- YF3 [P-3c1], (0001) surface, 10.4 Å film: HISS+SOC (remark: doubtful: it includes the strain energy of another functional's geometry) specific surface energy 0.56 J/m^2
- TaHfS₂Se₂ [#12], nanosheet, 2-layer slab: r2SCAN+D3(BJ) mean nearest-neighbour distance 2.531 Å, thickness excluding van der Waals radii 9.465 Å, mean interlayer d-spacing 6.153 Å
- Nb$_2$Co$_2$In [P4/mbm, No. 127], (101) surface, film thickness 7.0 Å: HSE06 WF 3.69 eV
- ordered Sn$_{0.5}$Ge$_{0.5}$N [Ima2, No. 46], bismuth dopant on a tin site, 1-in-8 replacement: MS0 calculated electronic gap between occupied and empty levels 0.000 eV
- Pt5SnP [P4/mmm], neutral Sn vacancy, 28-atom cell: HSE03 electronic DOS in a window of about ±0.4 eV centered on the Fermi energy 0.203 states/eV per atom
- Ga$_3$Al$_4$As$_7$ [I$\bar{4}$m2, No. 119]: HSE06 calculated maximum gap around the Fermi energy 2.027 eV, calculated electronic gap between occupied and empty levels 2.027 eV
- MoAs2 [C2/m]: LDA (remark: doubtful: it includes the strain energy of another functional's geometry) E$_f$ -0.31 eV atom⁻¹
- VPt$_3$S$_4$Se$_4$ [Pm, No. 6], two-dimensional structure, number of layers: 2: r2SCAN+D3(BJ) total magnetic moment per atom 0.08 μB/atom
- Sn$_4$Sb$_3$Te [Cmmm, No. 65], iodine dopant on a tellurium site, 1-in-4 replacement: r²SCAN substitution energy -0.10 eV
- ZrPt2Se5Te [Cm], sheet, 1 layer: r2SCAN+D3(BJ) calculated direct band gap 1.039 eV
- Ti$_3$InS$_6$ [R$\bar{3}$, No. 148]: r²SCAN lattice parameter a 5.932 Å, lattice parameter c 22.89 Å, density ρ 3.219 g/cm3, mean nearest-neighbour distance 2.486 Å, minimum nearest-neighbour distance 2.416 Å
- Ru$_2$NiCuAl$_4$ [I4mm, No. 107], (100) surface, film thickness 6.0 Å: HSE06 electronic DOS in a window of about ±0.2 eV centered on the Fermi energy 0.412 states/eV per atom
- Fe$_{11}$Si [Cmmm, No. 65]: r²SCAN (remark: doubtful) volume 11.6 Å3/atom
- Bi$_2$FeAlO$_6$ [R$\bar{3}$, No. 148], cobalt dopant on an iron site, 1-in-4 replacement: HSE06 (remark: not the ground state) calculated maximum gap around the Fermi energy 2.159 eV, calculated electronic gap between occupied and empty levels 2.159 eV, total spin moment per cell 19 Bohr magnetons, largest on-site spin moment 4.186 Bohr magnetons
- Ca$_2$AgSi$_3$ [Fmmm, No. 69], platinum dopant on a silver site, 1-in-4 replacement: rMS-RPBEl electronic DOS in a window of about ±0.4 eV centered on the Fermi energy 0.231 states/eV per atom
- Nb$_2$RhCo$_2$ [P4/mbm, No. 127], (100) surface, film thickness 13.5 Å: HSE06 calculated electronic band gap 0.00 eV
- HfWTi$_2$O$_8$ [Cmmm, No. 65], (100) surface, film thickness 9.9 Å: PBEsol (remark: doubtful: the cells may differ in a second way, such as a distortion that only some of them made, so their differences needn't come from the stated change) WF 4.42 eV
- NiCu$_3$Al [R3m, No. 160]: MS1 total magnetic moment per atom 0.08 μB/atom
- MgIn2Ga2 [P4/mbm]: r²SCAN electronic DOS in a window of about ±0.2 eV centered on the Fermi energy 0.483 states/eV per atom
- NbMoS$_2$Se$_2$ [Imm2, No. 44], arsenic dopant on a sulfur site (next to 3 Nb), 1-in-8 replacement: HSE06+D3(BJ) electronic DOS in a window of about ±0.4 eV centered on the Fermi energy 0.252 states/eV per atom
- TiTa$_4$Nb$_5$ [P4/mmm, No. 123]: HSE06 (remark: doubtful: it includes the strain energy of another functional's geometry) E$_f$ 0.04 eV atom⁻¹
- MgPb$_4$S$_4$Se [C2/m, No. 12], phosphorus dopant on a selenium site, 1-in-5 replacement: HSE06 calculated maximum gap around the Fermi energy 1.017 eV, calculated electronic gap between occupied and empty levels 0.000 eV
- K$_2$NaNbSe$_4$ [I$\bar{4}$2m, No. 121], (100) surface, film thickness 4.0 Å: LDA calculated electronic band gap 1.78 eV
- ZrTiFe2 [P4/mmm]: PET-OMat-S (machine-learned potential) B$_0$ 161 GPa